Simulation summary

We ran r²SCAN on tetragonal ZrRhAu₂ (space group I-4m2, #119) and found that its average atomic basin volume of zirconium from Bader analysis is 12.5 Å3, its average atomic basin volume of rhodium from Bader analysis is 17.3 Å3 and its average atomic basin volume of gold from Bader analysis is 19.1 Å3. We ran r²SCAN on Ca3AuGa3Ge2 (space group P-62m) and found that its average atomic basin volume of calcium from Bader analysis is 13.7 Å3, its average atomic basin volume of gold from Bader analysis is 27.7 Å3, its average atomic basin volume of gallium from Bader analysis is 19.8 Å3 and its average atomic basin volume of germanium from Bader analysis is 29.2 Å3. When orthorhombic TaNi₆Zn₅ (space group Cmmm, #65) is calculated with r²SCAN, the average atomic basin volume of tantalum from Bader analysis is 13.0 Å3, the average atomic basin volume of nickel from Bader analysis is 12.4 Å3 and the average atomic basin volume of zinc from Bader analysis is 11.4 Å3. We ran r²SCAN on tetragonal TiNi₁₅Si₄ (space group P4/mmm, #123) and found that its average atomic basin volume of titanium from Bader analysis is 8.6 Å3, its average atomic basin volume of nickel from Bader analysis is 10.7 Å3 and its average atomic basin volume of silicon from Bader analysis is 10.8 Å3. We ran r²SCAN on tetragonal Sr₂Ni₃IrSb₄ (space group P-4m2, #115) and found that its average atomic basin volume of strontium from Bader analysis is 18.3 Å3, its average atomic basin volume of nickel from Bader analysis is 16.1 Å3, its average atomic basin volume of iridium from Bader analysis is 24.5 Å3 and its average atomic basin volume of antimony from Bader analysis is 25.2 Å3. We ran r²SCAN on hexagonal La₂Rh₉B₆ (space group P6/mmm, #191) and found that its average atomic basin volume of lanthanum from Bader analysis is 20.3 Å3, its average atomic basin volume of rhodium from Bader analysis is 16.6 Å3 and its average atomic basin volume of boron from Bader analysis is 7.6 Å3. We ran r2SCAN+rVV10 on K3AsS4 (space group Pnma) and found that its average atomic basin volume of potassium from Bader analysis is 21.7 Å3, its average atomic basin volume of arsenic from Bader analysis is 14.2 Å3 and its average atomic basin volume of sulfur from Bader analysis is 35.2 Å3. We ran r2SCAN+U+rVV10 on monoclinic Ba₂CrCl₆ (space group P2₁/c, #14) and found that its average atomic basin volume of barium from Bader analysis is 25.7 Å3, its average atomic basin volume of chromium from Bader analysis is 11.5 Å3 and its average atomic basin volume of chlorine from Bader analysis is 30.9 Å3. When orthorhombic SrRh₂Cu₃ (space group Cmcm, #63) is calculated with r²SCAN, the average atomic basin volume of strontium from Bader analysis is 19.2 Å3, the average atomic basin volume of rhodium from Bader analysis is 20.0 Å3 and the average atomic basin volume of copper from Bader analysis is 15.2 Å3. We ran r²SCAN on La2Pd5Zn3 (space group Ibam) and found that its average atomic basin volume of lanthanum from Bader analysis is 21.4 Å3, its average atomic basin volume of palladium from Bader analysis is 20.8 Å3 and its average atomic basin volume of zinc from Bader analysis is 14.3 Å3. We ran r2SCAN+rVV10 on monoclinic C₇H₁₁ClN₂OS (space group C2, #5) and found that its average atomic basin volume of carbon from Bader analysis is 8.6 Å3, its average atomic basin volume of hydrogen from Bader analysis is 5.7 Å3, its average atomic basin volume of oxygen from Bader analysis is 17.2 Å3, its average atomic basin volume of nitrogen from Bader analysis is 10.6 Å3, its average atomic basin volume of sulfur from Bader analysis is 25.6 Å3 and its average atomic basin volume of chlorine from Bader analysis is 33.8 Å3. We ran r²SCAN on TiTa3Fe8 (space group R3m) and found that its average atomic basin volume of titanium from Bader analysis is 10.3 Å3, its average atomic basin volume of tantalum from Bader analysis is 15.5 Å3 and its average atomic basin volume of iron from Bader analysis is 12.9 Å3.